TiSeTe (space group P21/m), on the lattice of HfSeTe | PBEsol+DMFT | largest paramagnetic-state d-shell local moment at long times 0.114 μB | largest instantaneous d-shell moment m_inst 1.473 μB | mass enhancement factor 1.136
V2MoO6 (space group P-31m), on the lattice of Nb2MoO6 | PBEsol+DMFT | largest paramagnetic-state d-shell local moment at long times 1.861 μB | largest instantaneous d-shell moment m_inst 2.152 μB
Zr8OsRu (space group P-1), -1.6% uniaxial strain along [001] | PBEsol+DMFT | largest paramagnetic-state d-shell local moment at long times 0.078 μB | largest instantaneous d-shell moment m_inst 1.481 μB | mass enhancement factor 1.008
Fe2Pd5 (space group C2/c), -1.6% uniaxial strain along [010] | PBEsol+DMFT | largest paramagnetic-state d-shell local moment at long times 2.935 μB | largest instantaneous d-shell moment m_inst 3.051 μB
Ba₆Pd₅O₁₅ (space group No. 155) | PBEsol+DMFT | largest paramagnetic-state d-shell local moment at long times 1.663 μB | largest instantaneous d-shell moment m_inst 1.748 μB
Y₂FeAu (space group No. 123), +0.75% biaxial strain in the (001) plane | PBEsol+DMFT | largest paramagnetic-state d-shell local moment at long times 0.954 μB | largest instantaneous d-shell moment m_inst 1.946 μB | mass enhancement factor 1.782
IrMn₇ (space group No. 225) | PBEsol+DMFT | largest paramagnetic-state d-shell local moment at long times 0.934 μB | largest instantaneous d-shell moment m_inst 2.282 μB | mass enhancement factor 2.076
MnFe₂Sn (space group No. 123), on the lattice of MnFe2Al | PBEsol+DMFT | largest paramagnetic-state d-shell local moment at long times 2.719 μB | largest instantaneous d-shell moment m_inst 3.048 μB
Mn2Fe2Co3 (space group Cm) | PBEsol+DMFT | largest paramagnetic-state d-shell local moment at long times 1.889 μB | largest instantaneous d-shell moment m_inst 2.644 μB
YNi₂Pb (space group No. 194) | PBEsol+DMFT | largest paramagnetic-state d-shell local moment at long times 0.066 μB | largest instantaneous d-shell moment m_inst 0.983 μB | mass enhancement factor 1.254
pyrochlore Y₂Mo₂O₇, -1% biaxial strain in the (001) plane | PBEsol+DMFT | largest paramagnetic-state d-shell local moment at long times 1.657 μB | largest instantaneous d-shell moment m_inst 2.139 μB | mass enhancement factor 4.086
MgFeRh₄Al₂ (space group No. 123) | PBEsol+DMFT | largest paramagnetic-state d-shell local moment at long times 2.995 μB | largest instantaneous d-shell moment m_inst 3.127 μB
CoNiW₂P₄ (space group No. 164) | PBEsol+DMFT | largest paramagnetic-state d-shell local moment at long times 0.086 μB | largest instantaneous d-shell moment m_inst 1.310 μB | mass enhancement factor 1.119
W₂CoPt₉ (space group No. 123) | PBEsol+DMFT | largest paramagnetic-state d-shell local moment at long times 1.842 μB | largest instantaneous d-shell moment m_inst 1.948 μB
Z-phase NbCrN, +0.8% biaxial strain in the (100) plane | PBEsol+DMFT | largest paramagnetic-state d-shell local moment at long times 0.127 μB | largest instantaneous d-shell moment m_inst 1.919 μB | mass enhancement factor 1.225
MoPt₂Al₄ (space group No. 166), on the lattice of CrPt2Al4 | PBEsol+DMFT | largest paramagnetic-state d-shell local moment at long times 0.439 μB | largest instantaneous d-shell moment m_inst 1.788 μB | mass enhancement factor 1.209